[DFT-r2SCAN] AlIrF6 [R-3], T = 600 K: lattice thermal conductivity = 8.4 W m⁻¹ K⁻¹, lattice contribution to thermal conductivity in the isotopically pure limit = 8.4 W m⁻¹ K⁻¹, lattice contribution to the thermal conductivity with 100 nm grains = 6.3 W m⁻¹ K⁻¹, lattice thermal diffusivity = 2.5 mm²/s, isochoric volumetric heat capacity = 3.41 MJ/(m³ K), heat-capacity-weighted mean anharmonic linewidth relative to frequency (%) = 3.2
[DFT-r2SCAN] Ba2ScHO3 [I4mm], T = 600 K: lattice thermal conductivity = 2.7 W m⁻¹ K⁻¹, lattice contribution to thermal conductivity in the isotopically pure limit = 2.7 W m⁻¹ K⁻¹, lattice contribution to the thermal conductivity with 100 nm grains = 2.0 W m⁻¹ K⁻¹, lattice thermal diffusivity = 1.2 mm²/s, isochoric volumetric heat capacity = 2.31 MJ/(m³ K), heat-capacity-weighted mean anharmonic linewidth relative to frequency (%) = 7.7